rSCAN gives Ti2TaNbRu4 [P4/mmm] (remark: doubtful) a density of states within about 0.4 eV of the Fermi level of 0.757 states/eV per atom.